Compound  Case  Theory  Remark  Result
amorphous MoO3 with 4.1 OH per nm² (a model of molybdenum's native oxide)  MoO2Cl2 adsorbed on a full inhibitor layer of bis(dimethylamino)dimethylsilane (bound by SiMe2(NMe2)2 + H* → SiC4H12N* + C2H7N; 2.0 per nm²), less one molecule per cell,, 1.46 nm² cell, gas at 10 Pa  transition-state theory on rev-vdW-DF2//r2SCAN+rVV10  not checked against measurements; one patch of a glass that a learned potential made; with estimated vibrations  log10 of the equilibrium fractional coverage of the molecular (non-dissociated) precursor state at 400 °C, ignoring its reactions -9.1
amorphous Al₂O₃ (7.2 OH nm⁻²) after the ligand exchange O-H* + RuCp2 → O-Ru(C₅H₅)* + CpH  H2 adsorbed, supercell area 1.11 nm², p_gas = 10 Pa  transition-state theory on r2SCAN+rVV10  not checked against measurements; a bond of the adsorbed molecule is much longer than in the gas; one patch of a glass that a learned potential made; the slab has a lower form  log10 of the equilibrium fractional coverage of the molecular (non-dissociated) precursor state at 250 °C, ignoring its reactions -9.3
amorphous HfO2 with 6.7 OH per nm²  tris(cyclopentadienyl)lanthanum adsorbed on a full inhibitor layer of (dimethylamino)trimethylsilane (bound by SiMe3(NMe2) + H* → SiC3H9* + C2H7N; 2.5 per nm²), 1.19 nm² cell, gas at 10 Pa  transition-state theory on rev-vdW-DF2//r2SCAN+rVV10  not checked against measurements; one patch of a glass that a learned potential made; with estimated vibrations  log10 of the equilibrium fractional coverage of the molecular (non-dissociated) precursor state at 250 °C, ignoring its reactions -5.5
clean copper (111) surface  tricarbonyl(trimethylenemethane)ruthenium adsorbed on a full inhibitor layer of butyltrihydroxysilane (bound by Si(nBu)(OH)3 → SiC4H11O3* + ½ H2; 5.4 per nm²), less one molecule per cell,, supercell area 1.48 nm², p_gas = 10 Pa  transition-state theory on rev-vdW-DF2//r2SCAN+rVV10  not checked against measurements; the reference layer relaxed to a lower form; with estimated vibrations  log10 of the equilibrium fractional coverage of the molecular (non-dissociated) precursor state at 250 °C, ignoring its reactions -11.3
clean ruthenium (101̄0) surface  bis(ethylcyclopentadienyl)ruthenium adsorbed on a full inhibitor layer of aniline (bound by aniline → C6H6N* + ½ H2; 3.3 per nm²), supercell area 0.92 nm², p_gas = 10 Pa  transition-state theory on rev-vdW-DF2//r2SCAN+rVV10  not checked against measurements; crowded by its periodic images; its electronic state is in doubt; r2SCAN+rVV10's magnetism here may be an artefact; with estimated vibrations  log10 of the equilibrium fractional coverage of the molecular (non-dissociated) precursor state at 250 °C, ignoring its reactions -6.4
TiN(111), with a full layer of O in the places of the next N, and H on one O in three, carrying the product of O-H* + Ru(dmbd)(CO)3 → O-Ru(CO)3(dmbd·H)*  H2 adsorbed, supercell area 0.93 nm², p_gas = 10 Pa  transition-state theory on r2SCAN+rVV10  not checked against measurements; includes a rearrangement of the surface  log10 of the equilibrium fractional coverage of the molecular (non-dissociated) precursor state at 250 °C, ignoring its reactions -9.0
a-SiO₂ with an OH site density of 4.1 sites/nm²  TiI4 adsorbed on a full inhibitor layer of (dimethylamino)trimethylsilane (bound by SiMe3(NMe2) + H* → SiC3H9* + C2H7N; 2.8 per nm²), supercell area 1.45 nm², p_gas = 10 Pa  transition-state theory on HSE06-D3(BJ)//r2SCAN+rVV10  not checked against measurements; one patch of a glass that a learned potential made; the slab has a lower form; with estimated vibrations  log10 of the equilibrium fractional coverage of the molecular (non-dissociated) precursor state at 400 °C, ignoring its reactions -9.3
bare W(110)  trimethylaluminium adsorbed on a full inhibitor layer of aniline (bound by aniline → C6H6N* + ½ H2; 2.7 per nm²), less one molecule per cell,, 1.48 nm² cell, gas at 10 Pa  transition-state theory on rev-vdW-DF2//r2SCAN+rVV10  not checked against measurements; with estimated vibrations  log10 of the equilibrium fractional coverage of the molecular (non-dissociated) precursor state at 250 °C, ignoring its reactions 0.0
hydroxylated m-ZrO₂(1̄11) with 4.5 bridging OH/nm²  tricarbonyl(trimethylenemethane)ruthenium adsorbed on a full inhibitor layer of ethanol (bound by EtOH + OH* → C2H5O* + H2O; 4.5 per nm²), less one molecule per cell,, supercell area 1.33 nm², p_gas = 10 Pa  transition-state theory on r2SCAN+rVV10  not checked against measurements; with estimated vibrations  log10 of the equilibrium fractional coverage of the molecular (non-dissociated) precursor state at 250 °C, ignoring its reactions -5.3
clean molybdenum (110) surface  tris(tert-butoxy)(hydroxy)silane adsorbed on a full inhibitor layer of butanethiol (bound by BuSH → C4H9S* + ½ H2; 5.9 per nm²), supercell area 1.54 nm², p_gas = 10 Pa  transition-state theory on rev-vdW-DF2//r2SCAN+rVV10  not checked against measurements; with estimated vibrations  log10 of the equilibrium fractional coverage of the molecular (non-dissociated) precursor state at 250 °C, ignoring its reactions -11.2
Si(100)-(2×1), with one H on each dimer atom, carrying the product of Ru(chd)(CO)3 → Ru(chd)(CO)2* + CO  H2 adsorbed, supercell area 1.18 nm², p_gas = 10 Pa  transition-state theory on HSE06-D3(BJ)//r2SCAN+rVV10  not checked against measurements  log10 of the equilibrium fractional coverage of the molecular (non-dissociated) precursor state at 250 °C, ignoring its reactions -7.3
a-Si₂N₂O with NH₂, OH and NH surface densities of 1.7, 3.4 and 3.4 nm⁻²  tetrakis(dimethylamido)hafnium adsorbed on a full inhibitor layer of (dimethylamino)trimethylsilane (bound by SiMe3(NMe2) + H* → SiC3H9* + C2H7N; 2.5 per nm²), less one molecule per cell,, supercell area 1.18 nm², p_gas = 10 Pa  transition-state theory on r2SCAN+rVV10  not checked against measurements; one patch of a glass that a learned potential made; the slab has a lower form; with estimated vibrations  log10 of the equilibrium fractional coverage of the molecular (non-dissociated) precursor state at 250 °C, ignoring its reactions -8.1